Simulation summary

cubic TaC was studied in optB88-vdW, where its bulk modulus equals 325 GPa. Experiment gives it a bulk modulus of 330 GPa (298 K, isothermal). Within SevenNet-0 (machine-learned potential), zinc-blende TiC (space group F-43m, no. 216) is found to have a bulk modulus of 165 GPa. Measurements on TiC (Fm-3m) find a bulk modulus of 240 GPa. Within PET-OMat-S (machine-learned potential), PtAgCu2 (space group R-3m) is found to have a bulk modulus of 149 GPa. Within PBE, Mg2ZrGeO6 (space group R3, no. 146) is found to have a bulk modulus of 149 GPa. TiNbGe2Si2 (space group F222, no. 22) was studied in PET-OMAD-S (machine-learned potential), where its bulk modulus equals 140 GPa. Al2PAs (space group Ima2) was studied in SevenNet-l3i5 (machine-learned potential), where its bulk modulus equals 78 GPa. w-BN (space group P63mc) was studied in PBE, where its bulk modulus equals 375 GPa. Measurements on it find a bulk modulus of 390 GPa (wurtzite, angle-dispersive XRD). ordered CdS0.5Se0.5 (space group R3m, no. 160) was studied in Stillinger-Weber (force field), where its bulk modulus equals 57 GPa.